Computed values

SevenNet-l3i5 (machine-learned potential) predicts that K3AgTe (space group P63/m) has a c11 of 16.90 GPa, a c12 of 22.81 GPa, a c13 of 10.41 GPa, a c33 of 46.57 GPa and a c44 of 5.28 GPa.
MACE-MPA-0 (machine-learned potential) gives TaInO2 (space group R-3m, no. 166) a shear modulus (VRH average) of 42.86 GPa, an E_Hill of 116.7 GPa, a c11 of 204.1 GPa, a c12 of 109.3 GPa, a c13 of 93.68 GPa and a c33 of 259.8 GPa.
PBEsol predicts that Nb2MoO8 (space group Cm, no. 8) has a hole effective mass (harmonic mean over directions) of 2.071 m0 and an ω_max(Γ) of the simulation cell of 940.0 cm⁻¹.
SG4 predicts that Mg2SiGeP4 (space group I-4) has an electron effective mass of 0.40 m0.